First-principles data

[HSE06 on r2SCAN geometries] amorphous In-Zn oxide (In:Zn = 2:1), Zn atom (neighbours O at 1.94, 1.97, 1.98 and 2.05 Å; nearest metal Zn at 2.49 Å; 3.64 Å from the defect) at interstitial H (charge +1; as a hydroxyl; nearest metals In at 2.6 Å, In at 2.7 Å, In at 2.7 Å, Zn at 2.8 Å and In at 2.9 Å) (remark: such values missed their lab check; a learned potential made the glass; includes a lasting rearrangement of the glass): C_Q(⁶⁷Zn) = 27.2 MHz, EFG asymmetry parameter η = 0.47
[r2SCAN meta-GGA] amorphous In-Ga-Zn oxide (In:Ga:Zn = 5:1:6), Zn atom (bonded to 4 O; 3.27 Å from the defect) at interstitial H (charge -1; as a hydroxyl; nearest metals In at 2.7 Å, Zn at 2.7 Å, Ga at 2.8 Å, Zn at 2.8 Å and Zn at 3.3 Å) (remark: such values missed their lab check; a learned potential made the glass; it may ionize in a larger cell; metals trap two of the electrons, and in HSE06 such forms are almost never as stable as charge +1): C_Q(⁶⁷Zn) = 23.2 MHz, EFG asymmetry parameter η = 0.19
[r2SCAN meta-GGA] amorphous In-Zn oxide (In:Zn = 1:3), Zn atom (bonded to 4 O at 1.97 to 2.00 Å), defect-free, quenched sample 6 (remark: such values missed their lab check; a learned potential made the glass): C_Q(⁶⁷Zn) = 14.5 MHz, EFG asymmetry parameter η = 0.51
[HSE06 on r2SCAN geometries] a-Ga-Zn-O (cation ratio Ga:Zn = 1:1), Zn atom (bonded to 4 O; 3.53 Å from the defect) at interstitial H (charge +1; as a hydroxyl; nearest metals Ga at 2.4 Å, Ga at 2.5 Å, Ga at 2.6 Å, Zn at 2.9 Å and Zn at 3.1 Å) (remark: such values missed their lab check; a learned potential made the glass; includes a lasting rearrangement of the glass): C_Q(⁶⁷Zn) = 22.7 MHz
[r2SCAN meta-GGA] amorphous In-Ga-Zn oxide (In:Ga:Zn = 2:1:3), Zn atom (bonded to 5 O at 1.89 to 2.41 Å), defect-free, quenched sample 4 (remark: such values missed their lab check; a learned potential made the glass): C_Q(⁶⁷Zn) = -22.0 MHz, EFG asymmetry parameter η = 0.89
[LAK on r2SCAN geometries] a-In-Zn-O (cation ratio In:Zn = 1:5), Zn atom (bonded to 4 O; 3.37 Å from the defect) at an O vacancy (charge +2; the missing O was bonded to 1 In and 2 Zn; nearest metals In at 2.1 Å, Zn at 2.3 Å, Zn at 2.4 Å, Zn at 3.1 Å and Zn at 3.1 Å) (remark: such values missed their lab check; a learned potential made the glass; the sign means little, as η is near 1): C_Q(⁶⁷Zn) = -13.7 MHz
[LAK on r2SCAN geometries] a-Ga-Zn-O (cation ratio Ga:Zn = 1:2), Zn atom (bonded to 4 O; 3.24 Å from the defect) at an O vacancy (charge +2; the missing O was bonded to 1 Ga and 2 Zn; nearest metals Zn at 1.7 Å, Ga at 2.6 Å, Zn at 3.1 Å, Zn at 3.2 Å and Ga at 3.3 Å) (remark: such values missed their lab check; a learned potential made the glass): C_Q(⁶⁷Zn) = 24.2 MHz
[r2SCAN meta-GGA] a-In-Zn-O (cation ratio In:Zn = 5:1), Zn atom (bonded to 4 O at 1.90 to 2.19 Å), defect-free, melt-quenched sample 7 (remark: such values missed their lab check; a learned potential made the glass): C_Q(⁶⁷Zn) = 29.1 MHz, EFG asymmetry parameter η = 0.41
[r2SCAN meta-GGA] a-InGaZnO (In:Ga:Zn = 1:2:1), Zn atom (with a share of the trapped electrons; neighbours O at 1.97, 2.05 and 2.08 Å; nearest metal Ga at 2.48 Å; 2.02 Å from the defect) at an O vacancy (charge 0; the missing O was bonded to 2 Ga and 2 Zn; nearest metals Ga at 1.3 Å, Zn at 1.8 Å, Zn at 2.0 Å, Ga at 2.4 Å and Ga at 3.2 Å) (remark: such values missed their lab check; a learned potential made the glass; includes a lasting rearrangement of the glass): C_Q(⁶⁷Zn) = -17.3 MHz, EFG asymmetry parameter η = 0.70
[HSE06 on r2SCAN geometries] amorphous Ga-Zn oxide (Ga:Zn = 2:1), Zn atom (bonded to 4 O; to 5 O without the defect; 2.46 Å from the defect) at an O vacancy holding two H (charge 0; as two H on metals; the missing O was bonded to 2 Ga and 2 Zn; nearest metals Ga at 2.2 Å, Ga at 2.4 Å, Zn at 2.5 Å, Zn at 2.6 Å and Ga at 3.6 Å) (remark: such values missed their lab check; a learned potential made the glass): C_Q(⁶⁷Zn) = -25.3 MHz
[HSE06 on r2SCAN geometries] a-InGaZnO (In:Ga:Zn = 1:3:6), Zn atom (bonded to 4 O; 3.45 Å from the defect) at an O vacancy holding one H (charge -1; as H on metal; the missing O was bonded to 2 Ga and 1 Zn; nearest metals Ga at 1.7 Å, Zn at 1.9 Å, Ga at 2.5 Å, Zn at 3.2 Å and Ga at 3.3 Å) (remark: such values missed their lab check; a learned potential made the glass; it may ionize in a larger cell; metals trap two of the electrons, and in HSE06 such forms are almost never as stable as charge +1): C_Q(⁶⁷Zn) = 13.4 MHz
[HSE06 on r2SCAN geometries] a-In-Zn-O (cation ratio In:Zn = 1:2), Zn atom (bonded to 4 O; 2.91 Å from the defect) at an O vacancy with one H 3.9 Å away (charge -1; as H on metal; the missing O was bonded to 1 In and 3 Zn; the metals nearest to the vacant site are In at 1.7 Å, Zn at 1.8 Å, In at 2.4 Å, In at 2.5 Å and Zn at 3.2 Å) (remark: such values missed their lab check; a learned potential made the glass; it may ionize in a larger cell; metals trap two of the electrons, and in HSE06 such forms are almost never as stable as charge +1; includes a lasting rearrangement of the glass): C_Q(⁶⁷Zn) = 18.7 MHz
[LAK on r2SCAN geometries] a-Ga-Zn-O (cation ratio Ga:Zn = 1:5), Zn atom (bonded to 5 O; 3.92 Å from the defect) at an O vacancy holding two H (charge 0; as two H on metals; the missing O was bonded to 1 Ga and 3 Zn; nearest metals Ga at 1.6 Å, Zn at 2.1 Å, Zn at 2.2 Å, Zn at 3.0 Å and Zn at 3.5 Å) (remark: such values missed their lab check; a learned potential made the glass; includes a lasting rearrangement of the glass): C_Q(⁶⁷Zn) = -21.0 MHz
[LAK on r2SCAN geometries] a-InGaZnO (In:Ga:Zn = 2:3:1), Zn atom (bonded to 5 O; 3.70 Å from the defect) at interstitial H (charge +1; as a hydroxyl; nearest metals Ga at 2.6 Å, Ga at 2.6 Å, In at 2.7 Å, Zn at 2.8 Å and Ga at 2.8 Å) (remark: such values missed their lab check; a learned potential made the glass; includes a lasting rearrangement of the glass): C_Q(⁶⁷Zn) = 18.9 MHz
[LAK on r2SCAN geometries] a-InGaZnO (In:Ga:Zn = 1:1:4), Zn atom (bonded to 4 O; 3.74 Å from the defect) at interstitial H (charge -1; as a hydroxyl; nearest metals Zn at 2.3 Å, Zn at 2.7 Å, Zn at 2.7 Å, Ga at 2.8 Å and In at 2.8 Å) (remark: such values missed their lab check; a learned potential made the glass; metals trap two of the electrons, and in HSE06 such forms are almost never as stable as charge +1; includes a lasting rearrangement of the glass): C_Q(⁶⁷Zn) = -13.3 MHz
[r2SCAN meta-GGA] a-InGaZnO (In:Ga:Zn = 2:1:2), Zn atom (bonded to 4 O; 3.51 Å from the defect) at interstitial H (charge -1; as H on metal; nearest metals Zn at 1.7 Å, Zn at 1.8 Å, In at 3.0 Å, Ga at 3.0 Å and In at 3.2 Å) (remark: such values missed their lab check; a learned potential made the glass; usually not the lowest form at this charge; the sign means little, as η is near 1): C_Q(⁶⁷Zn) = -19.9 MHz, EFG asymmetry parameter η = 0.90